Q: What does TASK give for an O vacancy with added H and F near the interface of nitrided SiO2 on the polar faces of 4H-SiC (0.9 Å from interface 1 on the nitrided amorphous SiO2 side, Si face (0001) of 4H-SiC) (remark: one site in one model; the same calculation in HSE06 missed its lab check)?
A: The transition level above valence band of 4H-SiC (+2/0) is 0.13 eV.

Task: estimate the HSE result for interstitially incorporated C close to where the Al2O3 film meets the 4H-SiC(0001) substrate (0.7 Å into the amorphous Al2O3 from interface 1, the Si face, (0001), of 4H-SiC against Al2O3, bonded to 1 C + 3 Si at charge +2, bonded to 4 Si at charge -2) (remark: one site in one model; a metastable level; includes a wider rearrangement of the stack; its depth differs with its charge; this method missed its lab check).
Answer: transition level above valence band of 4H-SiC (+2/+1) 2.86 eV, transition level below conduction band of 4H-SiC (+2/+1) 0.28 eV, transition level above valence band of amorphous Al2O3 (+2/+1) 4.44 eV and transition level below conduction band of amorphous Al2O3 (+2/+1) 0.99 eV